Computed values

When the reaction Ir(EtCp)(cod)* → Ir(cod)* + (EtCp)* on Ir(100) (cod: 1,5-cyclooctadiene) is calculated with rev-vdW-DF2 (remark: DFT didn't follow the whole path), the Ir-C separation at the saddle point for the dissociating bond is 2.30 Å, the magnitude of the imaginary vibrational wavenumber at the saddle point, slab kept rigid is 33 1/cm, the net Bader charge of the adsorbate at the transition state is 0.17 e and the ZPE correction to the forward barrier is -0.04 eV.